Ti(N(CH3)2)(NH2)Cp adsorbed on N/Ti-terminated TiN(100) / rev-vdW-DF2 / d$_{min}$(Ti–N), adsorbate Ti to surface N: 2.02 Å / shortest adsorbate-surface Ti-Ti bond length: 2.90 Å / d$_{min}$(N–Ti), adsorbate N to surface Ti: 2.14 Å / longest Ti–N bond in the adsorbed species: 2.12 Å / C–N bond distance in the adsorbate: 1.47 Å / longest Ti–C bond in the adsorbed species: 2.43 Å